First-principles data

r²SCAN+rVV10 shifted to the HSE06 gap run on SrLaAuSeS2 (Cmcm) finished: calculated onset–gap separation (E_onset − E_gap) = 0.07 eV, direct absorption onset at α = 10 μm⁻¹ = 3.26 eV, α at 589 nm (direct transitions only) = 0.00 per μm, ideal solar cell efficiency η (thickness L = 0.5 μm, direct absorption) = 12.1 %
r2SCAN meta-GGA run on Pt4Cu3Ga2 (C2/m) finished: elastic tensor component C46 = -18.5 GPa
r2SCAN meta-GGA run on CaLa2Pd4Ga3 (P-4m2) finished: Bader partial charge averaged over Ca sites = 1.27 e, Bader partial charge averaged over La sites = 1.56 e, Bader partial charge averaged over Pd sites = -1.03 e, Bader partial charge averaged over Ga sites = -0.09 e
r2SCAN meta-GGA run on YTi2Ir3 (P4/mmm) finished: Drude plasma frequency = 2.42 eV, square root of the mean-square Fermi velocity = 4.04 ×10⁵ m/s, ρλ = 38.2 ×10⁻¹⁶ Ω m², min. plasma freq. = 1.89 eV, largest principal plasma frequency = 2.64 eV, figure of merit ρλ along the optimal transport axis = 34.1 ×10⁻¹⁶ Ω m²
r2SCAN meta-GGA run on MgMn6GaGe5 (Cm) finished: density of states at the Fermi level = 0.33 per eV per atom
r²SCAN+rVV10 shifted to the HSE06 gap run on dehydroxylated pyrophyllite (Al2Si4O11) (P-1) finished: zero-frequency electronic refractive index = 1.52, ε_∞ = 2.32, refractive index n (λ = 589 nm) = 1.53, long-wavelength birefringence = 0.011, birefringence at 589 nm = 0.011, Abbe number = 85
r²SCAN+U run on RaGdMn2O5 (P4/mmm) finished: absorptive part of the interband relative permittivity at 0.5 eV = 0.00, absorptive part of the interband relative permittivity at 0.75 eV = 0.00, absorptive part of the interband relative permittivity at 1 eV = 0.00, absorptive part of the interband relative permittivity at 1.25 eV = 0.15, absorptive part of the interband relative permittivity at 1.5 eV = 0.20, absorptive part of the interband relative permittivity at 2 eV = 0.20
r²SCAN shifted to the HSE06 gap run on Rb3Ag2CeF9 (P-3m1) finished: calculated onset–gap separation (E_onset − E_gap) = 0.00 eV, direct absorption onset at α = 10 μm⁻¹ = 1.95 eV, α at 589 nm (direct transitions only) = 60 per μm, ideal solar cell efficiency η (thickness L = 0.5 μm, direct absorption) = 21.5 %
r2SCAN meta-GGA run on YZn17Al (R3m) finished: optical absorption per unit volume of a small spherical particle in water between 400 and 700 nm = 7.8 μm²/μm³, optical absorption per unit volume of a small spherical particle in water between 700 and 1350 nm = 2.8 μm²/μm³
r2SCAN meta-GGA run on Pt2Ag4Au5 (C2/m) finished: optical dielectric constant (real part, 633 nm) = -11, ε″(633 nm) = 13
r2SCAN meta-GGA run on ThMo2Si2C (P4/mmm) finished: E_f = -0.55 eV atom⁻¹
r2SCAN meta-GGA run on Y3NiAlS7 (P6_3) finished: ⟨V_Bader⟩(Y) = 14.5 Å^3, ⟨V_Bader⟩(Ni) = 10.4 Å^3, ⟨V_Bader⟩(Al) = 4.9 Å^3, ⟨V_Bader⟩(S) = 26.5 Å^3